Calculated properties

* crystalline Cr$_{3}$Au gate on ZrO$_{2}$: DFT-r2SCAN (remark: a learned potential made the glass; this method failed its lab check) effective work function 4.027 eV
* Pd$_{3}$Ag gate on SiO$_{2}$: DFT-r2SCAN (remark: a learned potential made the glass) effective work function 4.592 eV, work function of the parted electrode 4.631 eV, unrelaxed work of separation 0.392 J/m²
* largely disordered Pb$_{3}$Al gate on ZrO$_{2}$, with 7 O/nm² at the interface: DFT-r2SCAN (remark: a learned potential made the glass; this method failed its lab check) effective work function 4.510 eV
* crystalline AuTi gate on Al$_{2}$O$_{3}$: DFT-r2SCAN (remark: a learned potential made the glass; this method failed its lab check) effective work function 4.005 eV
* Al$_{3}$Mo gate on HfSiO$_{4}$: DFT-r2SCAN (remark: a learned potential made the glass; this method failed a lab check: effective work function on HfO₂) effective work function 3.961 eV
* crystalline Zr$_{3}$Nb gate on Al$_{2}$O$_{3}$: DFT-r2SCAN (remark: a learned potential made the glass; this method failed its lab check) effective work function 3.722 eV
* crystalline Ru3Pt on amorphous Al2O3: DFT-r2SCAN (remark: a learned potential made the glass; this method failed its lab check) effective work function 5.197 eV
* AlV gate on ZrO$_{2}$: DFT-r2SCAN (remark: a learned potential made the glass; this method failed a lab check: effective work function on HfO₂) effective work function 3.827 eV